Computed values

Within PBE segregation energy in McLean's isotherm, Cu with 0.075% Zr, 200 nm grains and Σ5(310) boundaries is found to have a solute remaining in the grains of 0.018 at%. 0.05% Nb-doped Cu with 200 nm grains and Σ5(100) twist GBs was studied in PBE segregation energy in McLean's isotherm, where its solute remaining in the grains equals 0.015 at%. 0.12% Ta-doped Cu with 200 nm grains and Σ5(100) twist GBs was studied in PBE with saddles, where its solute remaining in the grains equals 0.086 at%, its energy of the segregated relative to the unsegregated state equals -0.570 eV and its log10 lifetime (h) equals 4.12. 0.11% Zr-doped Cu with 120 nm grains and Σ5(100) twist GBs was studied in PBE segregation energy in McLean's isotherm, where its solute remaining in the grains equals 0.050 at%. Cu with 0.072% B, 200 nm grains and Σ5(100) twist boundaries was studied in PBE segregation energy in McLean's isotherm, where its solute remaining in the grains equals 0.036 at%. Within PBE segregation energy in McLean's isotherm, silver–scandium alloy (Sc content: 0.8%, grain size: 25 nm, boundary type: Σ5(310)) is found to have a solute remaining in the grains of 0.281 at%. aluminum–yttrium alloy (Y content: 0.15%, grain size: 200 nm, boundary type: Σ5(310)) was studied in PBE segregation energy in McLean's isotherm, where its solute remaining in the grains equals 0.086 at%.